With r²SCAN, we obtain for ordered Sr0.5Ca0.5Al2O4 (Imm2, No. 44) an incompressibility of 97 GPa.